Computed values

- K15Ga7Al8O28(NH2)F3 (space group P1): DFT-HSE06 computed band gap 5.05 eV
- Rh3Sn2Bi intermetallic (space group P6/mmm): DFT-r2SCAN modulus of rigidity 72 GPa, E-modulus 185 GPa
- NiB (space group Pnma): DFT-r2SCAN mass density 7.28 g/cm3, decomposition energy (negative if stable) 9 meV/atom, atomization energy per atom 5.63 eV atom⁻¹, DOS at E_F 0.36 per eV per atom [experimental value: NiB (CrB type, Cmcm): density = 7.13 g/cm³]
- Co3IrSi8 (space group Pm-3m): DFT-r2SCAN bulk modulus B_0 201 GPa
- Zr32BC24N7 (space group P4/mmm): DFT-PBEsol net spin moment 0.00 Bohr magnetons per atom
- Cs12Pd5C10 (cesium palladium carbide) (space group R-3): DFT-r2SCAN net spin moment 0.00 Bohr magnetons per atom
- CrWO6 (chromium tungsten oxide) (space group C2/m): r2SCAN+rVV10 bulk modulus B_0 41 GPa
- Ti5Ta2Si2N10 (space group R-3m): DFT-r2SCAN mass density 6.89 g/cm3, decomposition energy (negative if stable) 54 meV/atom, atomization energy per atom 6.67 eV atom⁻¹, DOS at E_F 0.36 per eV per atom
- Rb2SrTi2O6 (space group I4/mmm): DFT-r2SCAN mass density 4.44 g/cm3, decomposition energy (negative if stable) 62 meV/atom, atomization energy per atom 5.64 eV atom⁻¹
- Sr5GeTe3 (space group Cmcm): r2SCAN+rVV10 net spin moment 0.00 Bohr magnetons per atom
- NaTh2Ga2Ge2N2 (space group P-3m1): DFT-r2SCAN mass density 6.94 g/cm3, decomposition energy (negative if stable) 6 meV/atom, atomization energy per atom 4.94 eV atom⁻¹, DOS at E_F 0.27 per eV per atom
- NaAu4In2 (space group I4/mmm): DFT-r2SCAN cell volume per atom 20.4 A^3/atom